First-principles data

With SevenNet-l3i5 (machine-learned potential), we obtain for tetragonal yttrium bismuth oxide Y2BiO2 (space group I4/mmm, no. 139) (under biaxial strain of -2.4% in the (100) plane) a wavenumber of the lowest-lying optical phonon at the Brillouin zone centre (negative if imaginary) of 62.43 cm-1.